{"compound": "ZrCp(NMe2)3 adsorbed on bare α-Al2O3(0001)", "system": "coverage 0.73 per nm², intact", "method": "r²SCAN+rVV10", "remark": "partly dissociated, with a bond stretched by over 18%; at best metastable, as a reacted form is lower in r2SCAN+rVV10", "closest bonding distance of adsorbate Zr to surface O [Å]": 2.11, "closest bonding distance of adsorbate C to surface Al [Å]": 2.13, "closest bonding distance of adsorbate N to surface Al [Å]": 1.91, "largest adsorption-induced change in Zr-C bond length [Å]": 1.832, "largest adsorption-induced change in Zr-N bond length [Å]": 0.377, "largest change in C-C bond length on adsorption [Å]": 0.050}
{"compound": "Zr(NEtMe)4 adsorbed on Ru(0001), with a quarter layer of O in hcp hollows (2×2)", "system": "coverage 0.57 per nm², intact", "method": "rev-vdW-DF2", "closest bonding distance of adsorbate Zr to surface O [Å]": 2.13}
{"compound": "Zr(NMe2)4 adsorbed on bare amorphous InGaZnO4", "system": "coverage 0.86 per nm², intact", "method": "r²SCAN+rVV10", "remark": "partly dissociated, with a bond stretched by over 18%; one small patch, and a learned potential made the glass", "closest bonding distance of adsorbate Zr to surface O [Å]": 2.04, "closest bonding distance of adsorbate N to surface In [Å]": 2.20, "closest bonding distance of adsorbate N to surface Zn [Å]": 2.05, "closest bonding distance of adsorbate N to surface Ga [Å]": 2.04, "largest adsorption-induced change in Zr-N bond length [Å]": 0.388, "largest adsorption-induced change in C-N bond length [Å]": 0.037}
{"compound": "ZrCl4 adsorbed on W(110), with half a layer of O in threefold hollows (2×1)", "system": "coverage 0.88 per nm², intact", "method": "vdW-DF2", "remark": "at best metastable, as a reacted form is lower in r2SCAN+rVV10", "closest bonding distance of adsorbate Zr to surface O [Å]": 2.19}
{"compound": "ZrCl₄ adsorbate on a clean TiO₂(101) substrate (anatase phase)", "system": "coverage 0.86 per nm², intact", "method": "r²SCAN+rVV10", "closest bonding distance of adsorbate Zr to surface O [Å]": 2.09, "closest bonding distance of adsorbate Cl to surface Ti [Å]": 2.48, "largest adsorption-induced change in Zr-Cl bond length [Å]": 0.268}